| Compound | Space group | System | Theory | Remark | ω$_{max}$(Γ) [cm-1] |
|---|---|---|---|---|---|
| Bi2O2Se | I4/mmm | +1.5% shear strain between [001] and [110] | r²SCAN | without LO-TO splitting | 434 |